| Formula | Case | Functional | Remark | Result |
|---|---|---|---|---|
| Ru(0001), with a quarter layer of O in hcp hollows (2×2) | surface Ru atom (bonded to H, O and 9 Ru; 1.1 Å below the adsorbate-free surface's top heavy atom; one of 2 alike) beside reacted HI (split into I (on Ru) and H (on Ru)), coverage 0.99 per nm² | r2SCAN ΔSCF on r2SCAN+rVV10 geometries | its lab check passed, but had no case like this; other products may be lower | ruthenium 3d5/2 electron binding energy below the Fermi level after calibration against a single experimental peak 280.08 eV; binding energy offset of the ruthenium 3d5/2 photoemission peak from the substrate's own peak 0.09 eV; Ru 3d5/2 BE shift from the substrate line (initial-state part only) 0.15 eV; Ru 3d5/2 final-state shift vs. the substrate line -0.06 eV |
| bare, unpassivated (110) RuAl | surface Ru atom (bonded to 2 H, 6 Al and 4 Ru, and to B of the adsorbate; 0.3 Å above the adsorbate-free surface's top heavy atom) beside intact adsorbed B2H6, surface coverage 1.00 nm⁻² | PBEsol ΔSCF on r2SCAN+rVV10 geometries | its lab check passed, but had no case like this; its calibration, in a metal, may not carry over; at best metastable, as a reacted form is lower | ruthenium 3d5/2 electron binding energy below the Fermi level after calibration against a single experimental peak 279.14 eV |
| Si(100)-(2×1) with the dangling bond of every dimer atom saturated by one H | Ru atom (in O3Ru; bonded to 3 O, and to 2 Si of the surface) of reacted RuO4 (split into O2Ru (on Si) and 2 × O (on Si)), surface coverage 0.85 nm⁻² | HSE06 ΔSCF on r2SCAN+rVV10 geometries | its lab check passed, but had no case like this; its calibration, in a metal, may not carry over; other products may be lower; less sure, as electrons probably drifted into a level that the hole pulls down; less sure for a transition metal in a compound | E<sub>B</sub>(Ru 3d5/2) (adsorbate-free surface E<sub>vac</sub> = 0, calibrated to one experimental line) 284.40 eV |